Calculated properties

* wurtzite ZnO(0001) sandwiched between short-circuited N-terminated WN(0001) electrodes, 8 cation planes thick, NiAs-type WN strained to fit the film, abrupt single-domain model, at the interface that the polarization points away from: r²SCAN+rVV10 (remark: not checked against measurements; an electrode reconstructed) areal density of Zn(film)–W(electrode) contacts 3.7 per nm², length of the shortest contact between zinc in the film and tungsten in the electrode 2.65 Å, average contact length d_avg from zinc in the film to tungsten in the electrode 2.65 Å